Computed values

At the DFT-PBEsol level, In3Sn (P63/mmc) shows a formation energy of 0.0 eV per atom.